Simulation summary

[DFT (r2SCAN)] Cs₂RbSn₂F₇ [C2/m]: formation energy = -2.67 eV per atom
[DFT (r2SCAN)] VMoAs2 [Pmc21]: elastic constant (C44) = 137 GPa, elastic constant (C55) = 144 GPa, elastic constant (C66) = 77.0 GPa
[DFT (r2SCAN)] Ba₈CaB₆N₁₂ [Pm-3m]: volume = 18.4 Å³ per atom
[r2SCAN+rVV10] LaHBrCl [R3m]: band centre from the valence band top (filled shells, Br 4p) = -1.23 eV, electrons per atom (filled shells, Cl 3p) = 5.4, band centre from the valence band top (filled shells, Cl 3p) = -1.99 eV
[DFT (r2SCAN)] Mo₄Co₂C [Fd-3m]: log moment slope with log volume = 2.22, hydrostatic bulk modulus = 284 GPa
[r2SCAN+rVV10] ordered Hg₀.₅Cd₀.₅Te [R3m]: electrons per atom (filled shells, Hg 5d) = 10, band centre from the valence band top (filled shells, Hg 5d) = -6.86 eV, electrons per atom (filled shells, Cd 4d) = 10, band centre from the valence band top (filled shells, Cd 4d) = -8.56 eV, electrons per atom (filled shells, Te 5s) = 1.9, band centre from the valence band top (filled shells, Te 5s) = -11.12 eV
[DFT (r2SCAN)] Sc₂Co₂In [Cmmm]: magnetisation = 0.24 T, spin polarisation at Fermi level = 3 %
[DFT (r2SCAN)] rhombohedral GaMo₄S₈: electrons per atom (filled shells, Ga 4s) = 1.0, band centre from the valence band top (filled shells, Ga 4s) = -8.50 eV, electrons per atom (filled shells, Ga 4p) = 1.7, electrons per atom (filled shells, Mo 4d) = 5.1, band centre from the valence band top (filled shells, Mo 4d) = -2.88 eV, electrons per atom (filled shells, S 3p) = 4.4